At the r2SCAN+rVV10 with HSE06 band edges level, Pt3Sn(111)/single-layer Bi2Se3 (remark: this method failed a lab check: a barrier's change between two contacts, against spectra) shows a hole barrier of 1.464 eV.
According to r2SCAN with hybrid band edges, an amorphous Zr0.8Sc0.2O1.9 gate dielectric on 4H-SiC (remark: a learned potential made the glass; this method failed a lab check: barrier for electrons) has an electron barrier of 0.455 eV.
According to r2SCAN+rVV10, Fm-3m TiC(100) on Fm-3m BaF2(111) (remark: this method failed a lab check: work of separation) has a work of separation of 0.58 J/m².
At the r2SCAN meta-GGA level, PdZn on ZnO(000-1) shows an interface energy of 1.14 J/m².
According to r2SCAN+rVV10, Sb(0001) on HfO2(100) (polar orthorhombic hafnia structure) has a spacing of 2.36 Å.
According to r2SCAN+rVV10 with HSE06 band edges, Fm-3m Na2Se(111) on P63mc CdSe(10-10) has a valence offset (film less substrate) of -0.51 eV and a conduction offset (film less substrate) of 0.98 eV.
According to r2SCAN+rVV10, orthorhombic LaYO3(001)/cubic ZnTe(110) has a work of separation of 1.22 J/m², a shortest distance across of 1.94 Å and an interface dipole of -1.61 eV.
At the r2SCAN+rVV10 with HSE06 band edges level, Fm-3m Ba2MgWO6(110) on Fm-3m KBr(110) shows a valence offset (film less substrate) of 0.32 eV and a conduction offset (film less substrate) of -0.91 eV.
According to r2SCAN+rVV10 with HSE06 band edges, F-43m GaSb(110) on F-43m BeSe(110) has a valence offset (film less substrate) of 1.95 eV and a conduction offset (film less substrate) of -0.77 eV.
According to r2SCAN meta-GGA, β-Ga2O3(-201) contacted by TaCo3 has an interface energy of 1.38 J/m².
At the r2SCAN+rVV10 level, monolayer WTeS stacked on monolayer WTeSe shows a binding energy of 17.77 meV/Å², a spacing of 3.433 Å and an interface dipole of 0.057 eV.
At the r2SCAN+rVV10 level, rhombohedral NiS(11-20)/tetragonal Rb2CaH4(001) (remark: this method failed a lab check: work of separation) shows a work of separation of 0.52 J/m².